DFT results

Task: estimate the LAK ΔSCF on r²SCAN geometries result for an In atom (with a share of the trapped electrons; neighbours O at 2.09, 2.10, 2.30 and 2.31 Å; nearest metal In at 2.74 Å; 2.71 Å from the defect) at interstitial H (charge -1; as a hydroxyl; nearest metals Zn at 2.5 Å, In at 2.7 Å, In at 2.7 Å, Zn at 3.1 Å and In at 3.3 Å) in amorphous InGaZnO4 with a low mass density of 5.24 g cm⁻³ (remark: not checked against measurements; a learned potential made the glass; it may ionize in a larger cell; metals trap two of the electrons, and in HSE06 such forms are almost never as stable as charge +1; includes a lasting rearrangement of the glass; without the cell's charged background, about 0.2 eV higher per unit of positive charge).
Answer: In 3d core-level shift (CLS) from the mean In binding energy in the pristine film -0.92 eV

Q: What does r²SCAN-D4//ωB97X-D3(BJ) give for the gas-phase ion-pair formation e⁻ + BiI → Bi⁺ + I⁻ + e⁻ (remark: not checked against measurements; an atom's spin-orbit lowering may be too small)?
A: The 0 K thermochemical threshold energy is 6.67 eV.